Calculated properties

According to GGA-PBE, BaSrGa4Te8 (space group C2) (+1.5% uniaxial strain along [001]) has a theoretical bandgap energy of 0.25 eV.